PBEsol + Landauer transport gives H at the Σ3 (111) symmetric tilt boundary about [1-10] in bcc Mo (at interstitial sites, 2.91 atoms nm⁻² of solute) (remark: the same calculation in r2SCAN missed its lab check on pure metals' clean boundaries) a specific resistance added to the clean boundary's of 0.082 fΩ m², a specific resistance of 0.852 fΩ m², a mean electron reflection probability of 51.6 % and a Landauer conductance per area of 0.6057 ×10¹⁵ S/m².